Calculated properties

At the PBEsol ΔSCF on r2SCAN+rVV10 geometries level, an F atom (in F2N; bonded to N; one of 2 alike) of reacted NF3 (split into CH3F2N (with CH3 from the slab, with no bond to the surface) and F (on Si)) on α-cristobalite SiO2(101) with 2.4 OSiMe3 and 2.4 OH per nm² (coverage 0.61 per nm²) (remark: not checked against measurements; one of several forms of this termination; other products may be lower) shows a F 1s core-electron binding energy shift (ΔCEBE) relative to F bound to N in an isolated NF₃ molecule of -3.21 eV.